Simulation summary

Compound; Symmetry; Theory; Result
Pa3Sb4; I-43d; r²SCAN+rVV10; "absolute local spin moment on Pa including SOC 0.73 μ_B; total spin moment (SOC included) 2.68 μB per formula unit"
Ru4PdAl5; P4/mmm; r²SCAN; density of states at the Fermi energy 0.61 per eV per atom
SrLa3V4O16; P-4m2; r²SCAN; "dNN(V–O) 1.70 Å; dNN(La–O) 2.47 Å; dNN(Sr–O) 2.51 Å"
Ca2WMoO6; P21/c; r²SCAN+U; "hydrostatic pressure coefficient of the energy gap -7.7 meV/GPa; calculated band gap volume deformation potential 1.35 eV; calculated slope of the minimum direct gap vs. ln(V/V0) 1.55 eV; log-log slope of magnetic moment versus volume 0.29; B 175 GPa"